Simulation summary

DFT (r2SCAN) run on La₂Pd₂O₇ in Fd-3m finished: incompressibility = 178 GPa
r²SCAN+rVV10 run on LiSnF3 in P21/c finished: incompressibility = 26 GPa
DFT (r2SCAN) run on KZnSb in P6₃/mmc finished: incompressibility = 29 GPa
DFT (r2SCAN) run on Sr₂Ni₃Si₂ in Pmma finished: incompressibility = 76 GPa